DFT results

We ran r²SCAN+SOC on tantalum monoxide in R-3m, No. 166 (using the VO cell parameters) and found that its calculated Eg is 0.00 eV. We ran GW (G₀W₀@HSE06) on ordered CdS0.5Se0.5 in P-4m2, No. 115 ((110) plane strained biaxially by +3%) and found that its calculated Eg is 1.82 eV. We ran MACE-MPA-0 (machine-learned potential) on Y2BC3 in Imm2 and found that its maximum zone-centre phonon frequency ω_max of the modelled cell is 665.6 1/cm. When GaLiAg2F6 in Fm-3m, No. 225 (using the K2LiGaF6 cell parameters) is calculated with DD-r²SCANH, the calculated direct band gap is 7.215 eV. When magnesium sulfate in F-43m, No. 216 is calculated with PBEsol, the heat of formation is -2.02 eV atom⁻¹. When MgSO4 (phase not stated) is measured, the formation enthalpy is -1278 kJ/mol (298 K). We ran PBEsol on RhCu5 in P2/m and found that its mean atomic volume is 11.8 Å3/atom. When ordered Sn0.5Si0.5O2 in Cmmm, No. 65 (+3% shear, axes [001] and [010]) is calculated with GLLB-SC, the calculated Eg is 4.58 eV. When Cu8Ir in I4/mmm, No. 139 (uniaxial strain ε = -0.75% along [110]) is calculated with r²SCAN, the unit cell dimension a is 7.614 Å, the lattice parameter c is 3.666 Å, the D_calc is 10.95 g/cm³, the mean NN distance is 2.511 Å, the shortest Ir–X distance (X in the first shell) is 2.561 Å and the maximum first-shell bond length around iridium is 2.591 Å. When Sn2MgPb2S5 in R-3m, No. 166 (using the Pb2CdSn2S5 cell parameters) is calculated with LDA, the density of electronic states g(E) within roughly 0.2 eV on either side of the Fermi level is 0.018 states/eV per atom. We ran HSE06 on barium metatantalate in P-31m, No. 162 and found that its heat of formation is -3.12 eV atom⁻¹. When wurtzite ZnS in P63mc (+2.25% shear strain between [0001] and [11-20]) is calculated with r²SCAN, the mean NN distance is 2.331 Å, the shortest S–X distance (X in the first shell) is 2.331 Å and the maximum first-shell bond length around sulfur is 2.337 Å. We ran SevenNet-l3i5 (machine-learned potential) on LiNa2CuO2 in I4/mmm and found that its heat of formation is -1.18 eV atom⁻¹. We ran HISS+SOC on Au2LaSi2 in I4/mmm, No. 139 and found that its calculated Eg is 0.00 eV. When ordered GaP0.25Sb0.75 in Cm, No. 8 ((001) plane strained biaxially by -1.6%) is calculated with r²SCAN, the unit cell dimension a is 15.41 Å, the unit cell dimension b is 4.137 Å, the lattice parameter c is 7.306 Å, the D_calc is 5.395 g/cm³, the mean NN distance is 2.499 Å and the shortest Ga–X distance (X in the first shell) is 2.405 Å. When ordered GaP0.4As0.2Sb0.4 in R3m, No. 160 is calculated with PBEsol, the second-order elastic constant C44 is 34.06 GPa, the ν (Hill average) is 0.260, the Vickers hardness (empirical model) is 5.528 GPa, the longitudinal sound velocity vl (polycrystalline) is 4.721 km/s, the aggregate shear-wave velocity VS is 2.688 km/s and the Debye temperature (elastic) is 308.8 K. When Bi4Ga4CdS in R3m, No. 160 is calculated with HSE06, the mean atomic volume is 30.8 Å3/atom. When In2NiAg3 in Pm, No. 6 is calculated with PBEsol, the maximum zone-centre phonon frequency ω_max of the modelled cell is 190.8 1/cm. We ran r²SCAN+rVV10 on ordered ZnGe0.5Si0.5As2 in I-42m, No. 121 and found that its mean atomic volume is 21.7 Å3/atom. We ran PBEsol on HgMg2O3 in R-3m, No. 166 and found that its second-order elastic constant C13 is 59.20 GPa, its second-order elastic constant C33 is 389.3 GPa, its second-order elastic constant C44 is 5.78 GPa and its ν (Hill average) is 0.375. We ran r²SCAN+D4 on Ga2SiS in I-42d, No. 122 (uniaxial strain ε = +1% along [100]) and found that its min. optical phonon freq. at Γ (imag. as negative) is 84.30 1/cm, its mean electronic dielectric constant ε∞ is 10.19 and its orientationally averaged refractive index in the long-wavelength limit is 3.192. When CaRh2GaSi in I4mm (at 15 GPa) is calculated with r²SCAN, the relative volume change is -9.639 %. We ran MACE-MPA-0 (machine-learned potential) on silver gallium telluride in I-42d, No. 122 (uniaxial strain ε = -0.75% along [110]) (remark: without LO-TO splitting) and found that its highest phonon wavenumber at q = 0 (without LO–TO splitting) is 183 1/cm. We ran HSE06 on RuNiLaSi2 in I-4m2, No. 119 (using the LaNiRuGe2 cell parameters) and found that its calculated Eg is 0.00 eV. We ran PBEsol on TiGaSi in Cmcm (+0.8% uniaxial strain along [010]) and found that its min. optical phonon freq. at Γ (imag. as negative) is 106.9 1/cm. When AgInTe2 in I-42m is calculated with r²SCAN, the static dielectric constant is 11.3. Experiment gives AgInTe2 (I-42d) a static permittivity of 16.1 (298 K). We ran SOGGA on ZnSc2 in Cmcm, No. 63 and found that its mean atomic volume is 19.7 Å3/atom. We ran PBEsol on Ti2B in R-3m, No. 166 and found that its mean atomic volume is 13.8 Å3/atom. We ran LDA on InAuTe2 in I-42m, No. 121 and found that its electron band mass is 0.22 mₑ. When FeSc3O in Pm-3m, No. 221 ((111) in-plane biaxial strain of -1.5%, no out-of-plane cell relaxation) is calculated with PBEsol+DMFT, the largest long-lived d-shell local moment in the paramagnetic state is 1.710 Bohr magnetons, the max. instantaneous d moment is 2.333 Bohr magnetons and the quasiparticle mass enhancement 1/Z is 2.993. We ran HISS+SOC on ordered Ga0.75Al0.25As0.25Sb0.25P0.5 in Pmm2, No. 25 and found that its mean atomic volume is 22.6 Å3/atom. We ran PBEsol on CdNa2OTe in P4/mmm, No. 123 and found that its second-order elastic constant C44 is 35.77 GPa, its ν (Hill average) is 0.263, its longitudinal sound velocity vl (polycrystalline) is 4.161 km/s, its aggregate shear-wave velocity VS is 2.358 km/s and its Debye temperature (elastic) is 291.5 K. We ran r²SCAN on Al2GaP3 in R3 and found that its static dielectric constant is 10.1.